According to rev-vdW-DF2, the reaction Sc(MeCp)3* → Sc(cyclo[C(CH2)CHCHCHCH])(MeCp)2* + H* on Al/Sc-terminated Al3Sc(111) has a carbon-hydrogen distance in the activated complex (bond being broken) of 1.68 Å, a TS imaginary mode frequency with a frozen slab (absolute value) of 783 1/cm, a net charge on the adsorbate at the saddle point (Bader partitioning) of -0.85 e and a zero-point energy correction to the forward activation energy of -0.20 eV.
At the rev-vdW-DF2 with HSE06 band edges level, a substitutional Mn impurity at the Zr site (Mn_Zr) in tetragonal zirconia (ZrO2) (P42/nmc, #137) (with the pure elements as reservoirs) (remark: not checked against measurements) shows a defect formation energy with E_F halfway between the VBM and CBM of 6.35 eV and a favoured charge state with the Fermi energy at the middle of the band gap of -1 e.
At the rev-vdW-DF2 level, the surface reaction CH2C(O)CHC(CH2)O_ads → CH2C(O)CHC(CH)O_ads + H_ads on single-crystal Rh(111) shows a carbon-hydrogen distance in the activated complex (bond being broken) of 1.58 Å, a TS imaginary mode frequency with a frozen slab (absolute value) of 766 1/cm, a net charge on the adsorbate at the saddle point (Bader partitioning) of -0.66 e and a zero-point energy correction to the forward activation energy of -0.17 eV.
According to scalar-relativistic PBE0, an isolated neutral Ca–Au atom pair (lowest electronic state found, relative to the separate atoms) (remark: not checked against measurements) has a two-body interaction energy at 1.3 Å separation of 41.71 eV, a two-body interaction energy at 1.4 Å separation of 26.99 eV, a two-body interaction energy at 1.5 Å separation of 17.42 eV, a two-body interaction energy at 1.6 Å separation of 10.92 eV, a two-body interaction energy at 1.8 Å separation of 3.625 eV and a two-body interaction energy at 2 Å separation of 0.186 eV.
At the PBEsol on HSE06 geometries level, a substitutional N impurity at the O site (N_O) in monoclinic HZO (HfZrO4) (Pc, #7) (polar orthorhombic phase, Hf and Zr in alternate (001) planes, charge 0, spin 1/2, on the O site with 2 Hf and 1 Zr at a mean 2.11 Å, about C1 symmetry, nucleus: O with 2 Hf at 2.04 to 2.16 Å and 1 Zr at 2.15 Å, 2.67 Å from the atom with the most spin) (remark: this charge is never the stable one) shows a ¹⁷O isotropic hyperfine coupling constant of -12.3 MHz, an electron–nuclear dipolar coupling constant T for ¹⁷O (A∥ = A_iso + 2T) of -9.75 MHz, a ¹⁷O nuclear quadrupole coupling e²Qq/h of 1.49 MHz and a net spin within the atom's Voronoi cell of 0.061 electrons.
At the r²SCAN+rVV10 level, a free-standing (110) film of 5 cation layers cut from zinc blende (F-43m) GaN (indexed on a 4.5 × 4.5 × 4.5 Å cell, bare) (remark: not checked against measurements; the k-mesh can miss a band edge) shows an electron affinity from the bulk CBM, averaged over both surfaces of 4.15 eV.
At the HSE06 level, In on Ga's site next to a vacancy of Ga in β-Ga2O3 (C2/m) (in its lowest form at each charge) (remark: not checked against measurements) shows a charge-state -1 relaxation volume, Fermi level pinned to the valence band edge of 6.2 Å3 and a V_rel (q = -1, E_F = CBM) of -1.2 Å3.
According to r²SCAN+rVV10, Hf0.5Zr0.5O2 (Pca2₁) doped with Ce at 12.5% of the cation sublattice ((111) film at +2% biaxial strain, one quasi-random Hf14Zr14Ce4O64 cell) (remark: not checked against measurements) has an ε_r^S (static, mean) of 28.2, an out-of-plane static dielectric constant at fixed strain of 26.6, a mean optical dielectric constant of 5.16, a clamped static relative permittivity along a (long axis) of 23.3, a low-frequency dielectric constant along [010], clamped cell of 29.9 and a static dielectric tensor component ε_33 at fixed strain, with 3 along the polar axis c of 31.3.
According to scalar-relativistic ωB97M-V, an isolated neutral Cu–Sn atom pair (lowest electronic state found, head-on collision, by centre-of-mass energy) (remark: not checked against measurements) has a r_min at 1000 eV of 0.625 Å and a r_min at 3000 eV of 0.4516 Å.
According to r²SCAN+rVV10, the reaction iPrOH → OiPr* + H* (by O-H scission, opening one of the surface's Si-O bonds; iPrOH = isopropanol) on methyl-functionalized amorphous SiO2 (model of SiOCH) with 2.8 Si-CH3/nm² and 1.4 OH/nm² (1.45 nm² cell) (remark: not checked against measurements; one patch of a glass that a learned potential made; the slab may have a lower form) has a reaction energy from the separated reactants to the adsorbed products of -0.15 eV.
At the LDA level, wurtzite ZnO ((0001) film at -1% biaxial strain) (remark: not checked against measurements) shows a longitudinal sound velocity v_33^D of 6.78 km/s.
At the ωB97X-D3(BJ) level, the precursor complex in the gas-phase ligand metathesis of SiH2Cl2 with AlI3 giving SiHCl2I and AlHI2 (singlet) shows a separation of the aluminum and hydrogen atoms between which the reaction forms a bond of 3.30 Å and a Mayer bond order of the Al–H bond formed in the reaction of 0.00.
According to r²SCAN+rVV10, free-standing monolayer h-BN with a four-atom hole (one N and its three neighbours) whose 6 rim atoms each carry one H, plus one adsorbed Y atom (remark: not checked against measurements) has a penetration barrier through the sheet from the landing site of 0.76 eV and a through-plane migration barrier across the sheet from the deepest site of 0.82 eV.
According to PBEsol ΔSCF on r²SCAN+rVV10 geometries, a Si atom (in C8H21N2Si; bonded to H and 2 N, and to Co of the surface) of reacted SiH2(NEt2)2 (split into C8H21N2Si (on Co and Si) and H (on Co)) on clean Si-Co-Si trilayer-terminated CoSi2(111) (coverage 0.91 per nm²) (remark: not checked against measurements; other products may be lower) has a core-level Si 2p3/2 binding-energy shift (relative to Si bonded to 2 H and 2 N in gaseous SiH2(NEt2)2, after adding the adsorbate-free surface's work function) of 0.05 eV.
At the LAK + Boltzmann transport with a constant mean free path level, RhP3 (Im-3) (r2SCAN structure) (remark: the same calculation in r2SCAN missed its lab check; its Fermi surface is small, so slight doping could change this greatly; the mean Hall coefficient's sign depends on the scattering that is assumed) shows an ordinary R_H at 295 K (low-field limit, negative if electron-like) of -44.0 ×10⁻¹⁰ m³/C.
At the one-shot HSE06 on r²SCAN+rVV10 orbitals and geometries level, a free-standing (111) slab of polar orthorhombic (Pca21) HfO2 with 5 cation layers (polar axis c, with 4 HF taken up on each face per 45 Å² cell) (remark: not checked against measurements; some molecules are loosely bound and turn easily; sensitive to the arrangement of H; the k-mesh can miss a band edge) shows an ionization potential E_vac − E_VBM at the positively polarized surface of 6.55 eV, an ionisation potential at the negatively polarised face of 9.17 eV, an electron affinity (EA) on the face with positive polarisation charge of 1.46 eV, an electron affinity (EA) on the face with negative polarisation charge of 4.09 eV and a calculated band gap (counting any surface states) of 5.09 eV.
According to r²SCAN, an O atom (bonded to 2 In and 2 Ga; 2.96 Å from the defect) at an O vacancy (charge 0; the missing O was bonded to 2 Ga and 1 Zn; nearest metals Ga at 1.6 Å, Zn at 1.6 Å, Ga at 1.7 Å, Zn at 3.1 Å and In at 3.3 Å) in amorphous InGaZnO4 (remark: not checked against measurements; a learned potential made the glass; with the core hole its sign may differ) has an initial-state ΔBE(O 1s) vs. the O mean in the defect-free film of 0.58 eV and an initial-state O 1s core-level binding energy shift relative to the same atom in the defect-free structure of 0.05 eV.
At the transition-state theory on optB88-vdW//r²SCAN+rVV10 level, MoCl5 adsorbed on a full inhibitor layer of butanethiol (bound by BuSH + OH* → C4H9S* + H2O; 4.1 per nm²) on amorphous WO3 with 4.1 OH per nm² (a model of tungsten's native oxide) (1.46 nm² cell) (remark: not checked against measurements; one patch of a glass that a learned potential made; with estimated vibrations) shows an Arrhenius E_a for molecular desorption at 400 °C of 0.71 eV, a 250 °C rate constant for desorption as the intact molecule, as log10(k/s⁻¹) of 9.7, a 400 °C rate constant for desorption as the intact molecule, as log10(k/s⁻¹) of 11.2 and a 550 °C rate constant for desorption as the intact molecule, as log10(k/s⁻¹) of 12.2.
At the DLPNO-CCSD(T)/CBS//B3LYP-D4 plus ωB97M-V/SMD solvation with no outer waters and a literature proton hydration energy level, the aqueous equilibrium C6H8O7 ⇌ C6H7O7⁻ + H⁺ (ligand, in any protonation state: citrate) (remark: the same calculation in ωB97M-V/SMD missed its lab check; the method's mean absolute error on like measurements is 3.2 log units) shows a −log K_a at 25 °C of 5.4.
At the HSE06 ΔSCF on r²SCAN+rVV10 geometries level, a C atom (in C2H11AlHfN3; bonded to 3 H and Al; C-Al 1.97 Å) of the adsorbed product of the step Hf-N-H* + AlMe3 → Hf-N-AlMe2* + CH4 (earlier: HfCl4 binds at N-H and loses Cl as HCl, then NH3 replaces the grafted group's Cl with NH2, releasing HCl (three times)) on β-Si3N4(0001) slab terminated by 6.0 NH2 and 6.0 NH per square nanometer of surface (coverage 0.67 per nm²) (remark: not checked against measurements; the product may have lower forms) shows a C 1s core-level shift with respect to C bound to 3 H and Al in gaseous TMA of -2.64 eV.
According to ωB97X-D3(BJ), gaseous BrNO (name: nitrosyl bromide) has a net Hirshfeld charge on the N atom of 0.14 e, a net Hirshfeld charge on the O atom of 0.03 e and a net Hirshfeld charge on the Br atom of -0.17 e.
According to r²SCAN, amorphous Si3N4 with one added Bi atom (charge +1, mean over cells) (remark: not checked against measurements; a learned potential made the glass; the guest binds to a flaw of the glass in some cells; a lower path may be missing) has an E_m (10 Å, from lowest-energy site) of 5.62 eV.
At the r²SCAN on r²SCAN+rVV10 geometries level, a Cl atom (bonded to Al and 2 Ru of the surface; one of 2 alike) of reacted GaCl3 (split into ClGa (on Ru) and 2 × Cl (on Al and Ru)) on bare RuAl(110) (coverage 1.00 per nm²) (remark: other products may be lower) shows a Bader atomic charge q(Cl) in the electronic ground state of -0.63 e, a final-state Bader charge of Cl, including the core-hole charge of -0.11 e and an extra electrons in the adsorbate's Bader volumes with the core hole relative to the ground state (overestimate of charge transfer) of 0.57.
According to PBEsol on rescaled r²SCAN geometries, the Al_Mo-N_i pair in cubic molybdenum (Mo) (Im-3m, #229) (108-site supercell) (remark: not checked against measurements; the interaction reaches far, so further shells and periodic images may matter) has an E_b of the most stable configuration found (E_b > 0 for attraction) of 0.641 eV.
At the transition-state theory on rev-vdW-DF2//r²SCAN+rVV10 (no better than guessing on published processes) level, the initial uptake of dichlorobis(cyclopentadienyl)hafnium with no inhibitor on clean Pt(111) vs. amorphous SiO2 with 4.1 OH/nm² (precursor at 10 Pa) (remark: this method missed its lab check on sticking probabilities; first steps on ideal surfaces, not a film's selectivity; one patch of a glass that a learned potential made; the reference surface relaxed to a lower form; the slab has a lower form; this approach missed its lab check on selectivity; uptake on Pt(111) may be too high; uptake on SiO2 may be too low) shows a log10 of the uptake rate ratio of Pt(111) to SiO2 at 150 °C of 3.9, a log10 of the uptake rate ratio of Pt(111) to SiO2 at 250 °C of 4.5 and a log10 of the uptake rate ratio of Pt(111) to SiO2 at 350 °C of 4.9.
According to ωB97M-V//r²SCAN+rVV10, the reaction Hf* + F* + CH4(g) → Hf(CH3)* + HF(g) at a top Hf atom (originally bonded to 6 F) on amorphous HfF4 model (1.39 nm² cell) (remark: not checked against measurements; one site of one small amorphous model) has a ΔE_rxn for the ligand-uptake step of 2.27 eV.
According to LC-ωPBE-D3(BJ)/SMD//B3LYP-D4, the aqueous reaction H7F2N3Si3 (SMILES F[Si]1(F)N[SiH2]N[SiH2]N1) + H2O → SiF2(OH)(NHSiH2NHSiH2NH2) (undissociated molecules at 1 mol/L in pure water, no explicit solvent) (remark: checked against only a few measurements) has a free energy of reaction ΔG_r (T = 25 °C) of -24.6 kJ mol⁻¹.
At the transition-state theory on r²SCAN+rVV10 level, the reaction [C2H3O2]* + TiCl4 → Cl* + [C2H3O2]TiCl3* at a full inhibitor layer of acetic acid (bound by AcOH → C2H3O2* + ½ H2; 5.6 per nm²) on bare TiN(100) (1.78 nm² cell, gas at 10 Pa) (remark: not checked against measurements; an unconfirmed saddle; the adsorbed precursor is ionized, so this holds only at about one per cell; with estimated vibrations) shows an Arrhenius E_a of the reaction from the adsorbed state at 250 °C of 0.50 eV, a log10 of the first-order pre-exponential factor for reaction of the adsorbed species in s⁻¹ at 250 °C of 11.1, a log k (base 10, k in s⁻¹) for the surface reaction from the adsorbed state at 250 °C of 6.2 and a log10 of the site-normalised forward rate (s⁻¹) at 250 °C, reverse step neglected of 0.7.
According to HSE06, tin-doped tetragonal HfO2 (P42/nmc) with 6.25% of cation sites taken by Sn and 3.12% of O sites empty without charge compensation (stress-free, one quasi-random Hf30Sn2O62 cell) (remark: the same calculation in r2SCAN+rVV10 missed its lab check; the tetragonal cell is distorted, and is tetragonal only on average; the cell is held, and may deform if free) has an ε_r^S (static, mean) of 36.8, a smallest principal value of ε_r^S (static) of 19.9, an intermediate principal clamped static permittivity ε^S of 42.4 and a largest principal static ε_r at constant strain of 48.0.
According to ωB97M(2)//PBE0-D3(BJ), the gas-phase reaction In(nacnac)3 → In(nacnac)2 + nacnac (nacnac: N,N'-dimethyl-2,4-pentanediiminato) (remark: not checked against measurements) has an enthalpy of bond dissociation at 298 K of 358.3 kJ mol⁻¹.
According to r²SCAN-D4//ωB97X-D3(BJ), gaseous RuOF2⁻ (doublet, anion of: difluorooxoruthenium) has an electronic energy of the quartet relative to the doublet of 0.06 eV.
According to r²SCAN+rVV10 with HSE06 band edges, Mg in an interstitial position (Mg_i) in wurtzite cadmium selenide (P63mc, #186) (remark: a further charge may be stable; a lower state may be missing) has a maximum stable charge state, q_max of 2 e and a q_min (lowest stable charge state) of 0.00 e.